formula	symmetry	case	method	remark	result
Ga2AlN3	P3m1, No. 156	+2% biaxial strain in the (11-20) plane	PET-OMAD-S (machine-learned potential)	-	total energy per atom referenced to zero strain 10.11 meV atom⁻¹; half-trace of the in-plane stress tensor (compression negative) 7.239 GPa
Si2GeO6	C2, No. 5	+2.4% biaxial strain in the (001) plane	rigid-ion Morse (force field)	-	total energy per atom referenced to zero strain 3.475 meV atom⁻¹; half-trace of the in-plane stress tensor (compression negative) 1.631 GPa
K2ClBr	R-3m	-1.5% uniaxial strain along [11-20]	vdW-DF-cx	-	total energy per atom referenced to zero strain 0.379 meV atom⁻¹; uniaxial tensile stress (negative in compression) -0.242 GPa
GeSiO4	Cc	-0.8% biaxial strain in the (001) plane	PBE	-	total energy per atom referenced to zero strain 0.590 meV atom⁻¹; half-trace of the in-plane stress tensor (compression negative) -0.553 GPa
tetragonal SnO	-	+1.5% biaxial strain in the (001) plane, other dimensions held	PBE+D3(BJ)	-	total energy per atom referenced to zero strain 4.130 meV atom⁻¹; half-trace of the in-plane stress tensor (compression negative) 2.463 GPa
InGaPAs	R3m, No. 160	+1.5% biaxial strain in the (0001) plane, other dimensions held	MACE-MPA-0 (machine-learned potential)	-	total energy per atom referenced to zero strain 5.361 meV atom⁻¹; half-trace of the in-plane stress tensor (compression negative) 2.190 GPa
TlSe-type InTe	-	+2.25% shear strain between [001] and [100]	r2SCAN	-	total energy per atom referenced to zero strain 0.700 meV atom⁻¹; shear stress 0.305 GPa
MgCdZnO3	Cm, No. 8	+1.5% biaxial strain in the (001) plane	MACE-MPA-0 (machine-learned potential)	-	total energy per atom referenced to zero strain 2.353 meV atom⁻¹; half-trace of the in-plane stress tensor (compression negative) 1.815 GPa
La2ScAlO6	I4/m	+1.6% biaxial strain in the (001) plane, other dimensions held	r2SCAN	-	total energy per atom referenced to zero strain 6.977 meV atom⁻¹; half-trace of the in-plane stress tensor (compression negative) 5.991 GPa
beta-cristobalite SiO2	Fd-3m, No. 227	+2.4% uniaxial strain along [111], other dimensions held	PBEsol	-	total energy per atom referenced to zero strain 7.626 meV atom⁻¹; uniaxial tensile stress (negative in compression) 5.985 GPa
In3Al2As5	R3m	-1% biaxial strain in the (0001) plane	GFN1-xTB (tight binding)	-	total energy per atom referenced to zero strain 1.135 meV atom⁻¹; half-trace of the in-plane stress tensor (compression negative) -0.783 GPa
WMoO6	Pmma, No. 51	+2.4% shear strain between [100] and [001]	PBE	-	total energy per atom referenced to zero strain 1.242 meV atom⁻¹; shear stress 1.144 GPa
CuAlCr4S8	F-43m, No. 216	-0.75% biaxial strain in the (001) plane	CHGNet 0.3.0 (machine-learned potential)	-	total energy per atom referenced to zero strain 0.431 meV atom⁻¹; half-trace of the in-plane stress tensor (compression negative) -0.516 GPa
SiSn	Fm-3m, No. 225	-1.5% biaxial strain in the (001) plane	PBE	doubtful	total energy per atom referenced to zero strain 6.818 meV atom⁻¹
4H-ZnS	-	-4.5% biaxial strain in the (0001) plane	PET-MAD-S 1.6+D3(BJ) (machine-learned potential)	-	total energy per atom referenced to zero strain 40.95 meV atom⁻¹; half-trace of the in-plane stress tensor (compression negative) -8.021 GPa
WMoS3Se	P3m1	-1.5% biaxial strain in the (0001) plane	GFN1-xTB (tight binding)	doubtful: it relaxed to a cell whose proportions differ from the given one's by over 8%	total energy per atom referenced to zero strain 5.201 meV atom⁻¹; half-trace of the in-plane stress tensor (compression negative) -3.217 GPa
Hf2W2AlC3	P-3m1, No. 164	+3% biaxial strain in the (0001) plane	SevenNet-l3i5 (machine-learned potential)	-	total energy per atom referenced to zero strain 19.50 meV atom⁻¹; half-trace of the in-plane stress tensor (compression negative) 7.849 GPa
Ga3AlN4	Amm2, No. 38	-1% uniaxial strain along [010]	MACE-MPA-0 (machine-learned potential)	-	total energy per atom referenced to zero strain 0.928 meV atom⁻¹; uniaxial tensile stress (negative in compression) -2.616 GPa
InAl4P3As2	R3m, No. 160	+0.8% biaxial strain in the (0001) plane	PET-OMat-S (machine-learned potential)	-	total energy per atom referenced to zero strain 1.421 meV atom⁻¹; half-trace of the in-plane stress tensor (compression negative) 1.225 GPa
MgCdSSe	Pmm2, No. 25	+0.5% uniaxial strain along [010]	PBEsol	-	total energy per atom referenced to zero strain 0.074 meV atom⁻¹; uniaxial tensile stress (negative in compression) 0.229 GPa
Mg3ZnO4	Pm-3m	-0.8% biaxial strain in the (001) plane	LDA	-	total energy per atom referenced to zero strain 1.256 meV atom⁻¹; half-trace of the in-plane stress tensor (compression negative) -2.760 GPa
SnSiO4	Cmmm	-1% biaxial strain in the (010) plane	PBEsol	-	total energy per atom referenced to zero strain 4.978 meV atom⁻¹; half-trace of the in-plane stress tensor (compression negative) -7.637 GPa
GaAl4As5	R3m, No. 160	+3.6% biaxial strain in the (0001) plane	PET-MAD-S 1.6 (machine-learned potential)	-	total energy per atom referenced to zero strain 27.14 meV atom⁻¹; half-trace of the in-plane stress tensor (compression negative) 4.994 GPa
Cu6GaSn	Pmm2, No. 25	-1.6% biaxial strain in the (001) plane	PBEsol	-	total energy per atom referenced to zero strain 4.341 meV atom⁻¹; half-trace of the in-plane stress tensor (compression negative) -3.172 GPa
In4Sb3Bi	Pmm2, No. 25	+3% shear strain between [010] and [001]	PBEsol	-	total energy per atom referenced to zero strain 2.319 meV atom⁻¹; shear stress 0.720 GPa
ZrGe2SiO8	C2	+3% biaxial strain in the (001) plane	rigid-ion Morse (force field)	-	total energy per atom referenced to zero strain 2.806 meV atom⁻¹; half-trace of the in-plane stress tensor (compression negative) 0.857 GPa
HfZrSe4	I-4m2, No. 119	+3% uniaxial strain along [001]	PBEsol	-	total energy per atom referenced to zero strain 2.497 meV atom⁻¹; uniaxial tensile stress (negative in compression) 1.053 GPa
AlInN2	R3m, No. 160	+2% biaxial strain in the (0001) plane, other dimensions held	PBEsol	-	total energy per atom referenced to zero strain 11.52 meV atom⁻¹; half-trace of the in-plane stress tensor (compression negative) 7.004 GPa
In2Al3N5	R-3m	+2.4% biaxial strain in the (0001) plane, other dimensions held	PET-OMAD-S (machine-learned potential)	-	total energy per atom referenced to zero strain 19.74 meV atom⁻¹; half-trace of the in-plane stress tensor (compression negative) 12.47 GPa
Mg3Sb2P4	P-43m	+2.4% biaxial strain in the (001) plane	MACE-MPA-0 (machine-learned potential)	-	total energy per atom referenced to zero strain 5.199 meV atom⁻¹; half-trace of the in-plane stress tensor (compression negative) 1.376 GPa
KLaSn2O6	P4/mmm, No. 123	+0.8% biaxial strain in the (001) plane	PET-OMat-S (machine-learned potential)	-	total energy per atom referenced to zero strain 1.528 meV atom⁻¹; half-trace of the in-plane stress tensor (compression negative) 2.174 GPa
Ta3Zr2NbN3	Cm	+1% biaxial strain in the (001) plane	PET-OMat-S (machine-learned potential)	-	total energy per atom referenced to zero strain 3.254 meV atom⁻¹; half-trace of the in-plane stress tensor (compression negative) 3.604 GPa